Computed values

HSE06 hybrid DFT predicts that In on Hf's site next to Sr on Hf's site in monoclinic HfO2 in P21/c (remark: the host may rearrange around In_Hf–Sr_Hf(+2); another spin is within 0.1 eV) has a μ_spin(q = +2) of 3 μB.
HSE06 hybrid DFT predicts that a substitutional zinc atom paired with a substitutional tin atom (Zn_Si–Sn_Si) in diamond cubic Si has a μ_spin(q = 0) of 0 μB, a μ_spin(q = -1) of 1 μB and a μ_spin(q = -2) of 0 μB.
HSE06 hybrid DFT predicts that an aluminum atom occupying a zirconium lattice site (Al_Zr) in HfZrO4 in Pc (atomically ordered alloy) has a μ_spin(q = 0) of 1 μB and a μ_spin(q = -1) of 0 μB.
HSE06 hybrid DFT gives Sr on Zr's site next to a vacancy of O in monoclinic ZrO2 in P21/c a μ_spin(q = 0) of 0 μB, a μ_spin(q = -1) of 1 μB and a μ_spin(q = -2) of 0 μB.
HSE06 hybrid DFT gives a silicon vacancy paired with a sulfur atom occupying an oxygen lattice site (V_Si–S_O) in quartz (SiO2) in P3_221 (remark: S_O–v_Si(-4) may not be converged) a μ_spin(q = -4) of 0 μB.
HSE06 hybrid DFT predicts that an oxygen atom occupying a carbon lattice site paired with a magnesium atom occupying a silicon lattice site (O_C–Mg_Si) in 4H-SiC in P6_3mc has a μ_spin(q = +1) of 1 μB, a μ_spin(q = 0) of 0 μB and a μ_spin(q = -1) of 1 μB.
HSE06 hybrid DFT gives a native oxygen interstitial paired with an yttrium atom occupying an aluminum lattice site (O_i–Y_Al) in α-Al2O3 (remark: Y_Al–O_i(-2) is lower with its parts further apart) a μ_spin(q = -2) of 0 μB.
HSE06 hybrid DFT predicts that In on Ga's site next to Li on Ga's site in wurtzite GaN in P63mc (remark: another spin is within 0.1 eV) has a μ_spin(q = +1) of 3 μB.